DFT results

## Cd2SiS4 (I-4)
r²SCAN results
magnetic moment: 0.00 μB/atom

## KTa₄O₉F₃ (No. 198)
HSE results
theoretical band gap: 5.65 eV

## LaAcO₂Te (No. 65)
r²SCAN results
density: 7.38 g/cm³
energy above competing phases: 4 meV/atom
cohesive energy: 6.37 eV/atom

## KMgP (P4/nmm)
r²SCAN+rVV10 results
theoretical Kane energy of the transition across the least direct gap: 5.63 eV

## CaIrSi₃ (No. 107)
PBEsol, fully quasi-harmonic results
mean linear thermal expansion at 300 K in the full quasi-harmonic approximation by PBEsol: 10.0 10⁻⁶/K

## AgHgAuI₄ (No. 82)
r²SCAN+rVV10 results
density: 6.72 g/cm³
energy above competing phases: 61 meV/atom
cohesive energy: 2.11 eV/atom

## YMgPd (No. 189)
r²SCAN results
width of the hyperbolic range of photon energy: 0.00 eV
chroma C*: 15
lightness L*: 82
redness a*: -4
yellowness b*: 14
least plasma energy over polarisations: 2.82 eV

## TiNb2Cd (F-43m)
r²SCAN+rVV10 results
theoretical band gap: 0.00 eV

## TlGaO₃ (No. 194)
r²SCAN results
formation energy: -1.41 eV/atom

## LiRa2(BO3)F2 (P-421m)
r²SCAN results
formation energy: -3.16 eV/atom

## tantalum oxyphosphate (TaO(PO₄)) (No. 62)
r²SCAN results
formation energy: -2.81 eV/atom

## CeRuC2 (Cmcm)
r²SCAN results
volume: 13.4 Å³/atom

## CsKO (No. 216)
r²SCAN results
electronic permittivity: 3.50
lowest optical vibration: 124 cm⁻¹
highest vibration at Γ, with the longitudinal shift: 303 cm⁻¹
frequency of K in step with its own copies: 119 cm⁻¹

## SrCa₂I₆ (No. 162)
DD-r²SCANH with spin-orbit coupling results
excess of the least direct gap over the band gap by DD-r2SCANH: 0.31 eV

## CsHgScSe₃ (No. 63), gap: own, wavelength: 2000, thickness: 500
r²SCAN+rVV10 with independent particles and r²SCAN+rVV10's gap, at 2000 nm results
refractive index at 2000 nm, if that lies below the direct gap: 2.70
birefringence at 2000 nm, if that lies below the direct gap: 0.396

## Na₂CaHg (No. 99)
r²SCAN+rVV10, for the best-conducting or the mean polarisation results
energy of the lowest plasmon for the best-conducting or the mean polarisation: 6.88 eV